* MgAs$_2$ (space group P2$_1$/c): r²SCAN+rVV10 cell volume per atom 26.5 Å³/atom
* MnIrSi (space group Pnma): DFT (r2SCAN) modulus of elasticity in shear 92.0 GPa, Young's modulus 236 GPa, ν 0.28, calculated density 10.7 g/cc, incompressibility K 176 GPa, A$_U$ 0.14